Calculated properties

Compound & Space group & Case & Method & Calculated E$_g$ [eV] \\
\hline
triclinic CsSiSe$_3$ & P$\bar{1}$, No. 2 & - & HISS+SOC & 2.90 \\
hexagonal NaAlAsH & P6$_3$mc, No. 186 & uniaxially strained by +2% along [11$\bar{2}$0], zero transverse strain & HSE & 2.66 \\
tetragonal Sr$_2$ScSbO$_6$ & I4/m, No. 87 & ε$_{biax}$ = -0.8% in the (110) plane & HSE & 5.74 \\
monoclinic AsSO$_3$F & P2$_1$/m, No. 11 & - & GW (G0W0 from HSE06) & 6.84 \\